Calculated properties

| formula | system | theory | remark | result |
|---|---|---|---|---|
| bare RuAl(110) | surface Ru atom (bonded to 6 Al and 4 Ru, and to Ru of the adsorbate; 0.1 Å above the adsorbate-free surface's top heavy atom) beside intact adsorbed RuCp2, coverage 1.00 per nm² | RPBE ΔSCF on r2SCAN+rVV10 geometries | its lab check passed, but had no case like this; partly dissociated, with a bond stretched by over 18%; at best metastable, as a reacted form is lower | core-level Ru 3d5/2 binding-energy shift (relative to the substrate's own line) -0.13 eV |
| pristine Mo(110) | Ru atom (bonded to 6 C, and to 4 Mo of the surface) of intact adsorbed Ru(EtCp)2, at a coverage of 0.89/nm² | RPBE ΔSCF on r2SCAN+rVV10 geometries | not checked against measurements; partly dissociated, with a bond stretched by over 18%; less sure for a transition metal in a compound | core-level Ru 3d5/2 binding-energy shift (relative to Ru bonded to 10 C in gaseous Ru(EtCp)2, after adding the adsorbate-free surface's work function) -1.03 eV |
| pristine Co(0001) | Ru atom (bonded to 6 C, and to 4 Co of the surface) of intact adsorbed RuCp2, at a coverage of 1.19/nm² | RPBE ΔSCF on r2SCAN+rVV10 geometries | not checked against measurements; partly dissociated, with a bond stretched by over 18%; at best metastable, as a reacted form is lower; about the mean of a spin-split line; less sure for a transition metal in a compound | core-level Ru 3d5/2 binding-energy shift (relative to Ru bonded to 10 C in gaseous RuCp2, after adding the adsorbate-free surface's work function) -1.22 eV |
| pristine Al(111) | Ru atom (in C5H5Ru; bonded to 5 C, and to 4 Al of the surface) of the adsorbed product of the step RuCp2 → Ru(C5H5)* + C5H5*, at a coverage of 0.91/nm² | r2SCAN ΔSCF on r2SCAN+rVV10 geometries | not checked against measurements; the product may have lower forms; less sure for a transition metal in a compound | core-level Ru 3d5/2 binding-energy shift (relative to Ru bonded to 10 C in gaseous RuCp2, after adding the adsorbate-free surface's work function) -2.30 eV; initial-state part of the Ru 3d5/2 shift (relative to Ru bonded to 10 C in gaseous RuCp2, after adding the adsorbate-free surface's work function) 0.60 eV; final-state (screening) part of the Ru 3d5/2 shift (relative to Ru bonded to 10 C in gaseous RuCp2, after adding the adsorbate-free surface's work function) -2.90 eV |